| Crystal | Symmetry | Theory | CIE 1976 lightness | a* value | b* | Chroma C* |
|---|---|---|---|---|---|---|
| Mg5PdPb | P4/mmm | r2SCAN | 87 | 0.00 | -1 | 1 |
| MgIrCuGa | F-43m | r2SCAN | 78 | 6 | 12 | 14 |
| MgTiRhZn | P4mm | r2SCAN | 77 | 0.00 | 1 | 1 |
| Ir4SnBi12 | #204 | r2SCAN+rVV10 | 81 | 1 | -2 | 2 |
| Y4SbAs2Te | #10 | r2SCAN+rVV10 | 64 | 0.00 | -3 | 3 |
| Sr2Pt4AgZn3 | P-4m2 | r2SCAN | 79 | 0.00 | 4 | 4 |
| Hf4InC2S | #187 | r2SCAN | 74 | 1 | 5 | 5 |
| Sr2CaPd3As4 | #115 | r2SCAN | 63 | 9 | 5 | 10 |
| CaScInGa | #99 | r2SCAN | 81 | -3 | 2 | 4 |
| LaMgAl3 | I-4m2 | r2SCAN | 81 | 3 | -3 | 4 |
| ordered W0.375Mo0.625 | #229 | r2SCAN | 80 | 0.00 | -1 | 1 |
| BaPt2In5 | #71 | r2SCAN | 83 | 0.00 | 5 | 5 |